DFT results

Formula, Space group, System, Functional, Conduction band minimum below the vacuum level [eV], measured
(11-20) BiO6ScSr2 surface, R-3, 5.8 Å film, vdW-DF, 3.58, -
(010) Ge3SSeTe surface, Cm, 7.9 Å film, DFT-PBEsol, 4.12, -
PbSe, P63/mmc, "(10-10) surface, 10.9 Å film", DFT-r2SCAN, 4.20, PbSe (Fm-3m): electron affinity = 4.2 eV
(11-20) Ge3SeTe2 surface, P3m1, 6.1 Å film, DFT-r2SCAN, 4.31, -
(010) CdMg2S2Se surface, Cmc2_1, 7.1 Å film, HISS, 3.26, -
(100) N3TaZr surface, Pnma, 5.7 Å film, DFT (LDA), 4.46, -
(001) Al4GaN5 surface, Immm, 21.7 Å film, DFT-PBEsol, 3.41, -
(100) LiO2RbZn surface, C2/m, 14.3 Å film, DFT-r2SCAN, 0.80, -
CaO3, -, "film, in (010) orientation,, about 9 Å thick", DFT-r2SCAN, 2.32, -
(100) Hg2MgS3 surface, Cmc2_1, 6.1 Å film, DFT-r2SCAN, 3.88, -
CdO, Fm-3m, "(001) surface, 11.8 Å film", DFT-r2SCAN, 4.80, -
Pb2CdSe3, P-3m1, "(10-10) surface, 3.6 Å film", HSE12, 3.56, -
Cs2RbMnO4, Imm2, "(100) surface, 12.5 Å film", DFT-r2SCAN, 1.44, -
(001) S4SnV surface, P2_1/c, 6.2 Å film, vdW-DF-cx, 4.73, -
Ag2ZnIn2S5, Cm, "(010) surface, 4.0 Å film", PBEsol+D3, 3.96, -
Ta2S3, P21/m, "(110) surface, 11.4 Å film", DFT-r2SCAN, 3.38, -
(11-20) CdMgSeTe surface, R3m, 11.0 Å film, DFT-HSE06, 3.48, -
KAuSe, Cmcm, "(010) surface, 8.1 Å film", DFT-r2SCAN, 2.30, -
Ga2I6Sn, R3, "ultrathin sheet, 4 layers", MS0, 3.58, -
(010) Ag2GeHgSSe3 surface, Cm, 12.4 Å film, DFT-r2SCAN, 4.98, -
Sr5SSe4, I4/mmm, "(100) surface, 8.7 Å film", DFT (LDA), 2.59, -
NaLi2Sb, Fm-3m, "(110) surface, 21.5 Å film", DFT-r2SCAN, 2.56, -
(010) O2S2SnSr2 surface, C2/m, 9.5 Å film, PBEsol+D3(BJ), 2.02, -
(100) CsRbS4Sb2 surface, C2, 11.8 Å film, DFT-r2SCAN, 2.66, -